Calculated properties

compound  space group  theory  remark  ΔEf [eV/atom]
VFe2N3  No. 156  DFT (PBE)  doubtful: it includes the strain energy of another functional's geometry  -0.5
PbSnI6  R3  PBE+D3  -  -0.8